Within DFT-PBE, the Al$_3$Ga$_3$As$_2$PSb$_3$(10$\bar{1}$0) surface (P31m, No. 157) (18.8 Å film) is found to have a calculated band gap of 0.5 eV.
Within PBE+D3(BJ), a nanosheet of Ta$_2$PdS$_5$Se (Cm, No. 8) (2 layers) is found to have a calculated band gap of 0.0 eV.